According to r2SCAN+rVV10, Br3ClPdRb2 (space group No. 38) has an electron DOS effective mass of 1.5 m_e, a N_c at 300 K of 4.4e+19 cm^-3, an energy distance from the lowest conduction band to the next of 3.98 eV, an effective hole mass of 6.0 m_e, an effective hole mass for density of states calculations of 7.0 m_e and a N_v at 300 K of 4.7e+20 cm^-3.

According to r2SCAN+rVV10, C8H9NO2 (space group P21/c) has an electron DOS effective mass of 9.8 m_e, a N_c at 300 K of 7.7e+20 cm^-3, an energy distance from the lowest conduction band to the next of 0.00 eV, an effective hole mass of 4.0 m_e, an effective hole mass for density of states calculations of 5.1 m_e and a N_v at 300 K of 2.9e+20 cm^-3.

At the r2SCAN+rVV10 level, HgMgTe2 (space group No. 160) shows an electron DOS effective mass of 0.072 m_e, a N_c at 300 K of 4.8e+17 cm^-3, an energy distance from the lowest conduction band to the next of 2.06 eV, an effective hole mass of 0.55 m_e, an effective hole mass for density of states calculations of 1.3 m_e and a N_v at 300 K of 3.6e+19 cm^-3.

According to r²SCAN, CsY(SeO4)2 (space group P-3) has an electron DOS effective mass of 0.64 m_e, a N_c at 300 K of 1.3e+19 cm^-3, an energy distance from the lowest conduction band to the next of 1.05 eV, an effective hole mass of 10 m_e, an effective hole mass for density of states calculations of 17 m_e and a N_v at 300 K of 1.7e+21 cm^-3.

According to r2SCAN+rVV10, cubic potassium hexachlorotellurate has an electron DOS effective mass of 1.4 m_e, a N_c at 300 K of 4.1e+19 cm^-3, an energy distance from the lowest conduction band to the next of 0.98 eV, an effective hole mass of 1.8 m_e, an effective hole mass for density of states calculations of 8.6 m_e and a N_v at 300 K of 6.3e+20 cm^-3.

According to r2SCAN+rVV10, BaGeS4Si (space group No. 11) has an electron DOS effective mass of 1.8 m_e, a N_c at 300 K of 6.3e+19 cm^-3, an energy distance from the lowest conduction band to the next of 0.27 eV, an effective hole mass of 1.4 m_e, an effective hole mass for density of states calculations of 2.8 m_e and a N_v at 300 K of 1.2e+20 cm^-3.

According to r²SCAN, Cs2F6PdRb (space group No. 139) has an electron DOS effective mass of 17 m_e, a N_c at 300 K of 1.8e+21 cm^-3, a CB1–CB2 separation within the CBM spin channel of 0.50 eV, an effective hole mass for density of states calculations of 27 m_e, a N_v at 300 K of 3.5e+21 cm^-3 and an energy offset ΔE to the next same-spin valence band of 1.19 eV.

According to r²SCAN, SrCaCu2O4 (space group Amm2) has an electron DOS effective mass of 11 m_e, a N_c at 300 K of 8.9e+20 cm^-3, a CB1–CB2 separation within the CBM spin channel of 0.29 eV, an effective hole mass of 0.90 m_e, an effective hole mass for density of states calculations of 4.0 m_e and a N_v at 300 K of 2e+20 cm^-3.